Simulation summary

Formula; Symmetry; System; Method; ΔE vs. the undeformed cell [meV/atom]; Mean biaxial stress (tension positive) [GPa]
Ca1 F6 In1; #225; +3% biaxial strain in (001), no Poisson relaxation; MACE-MPA-0 (machine-learned potential); 4.938; 1.219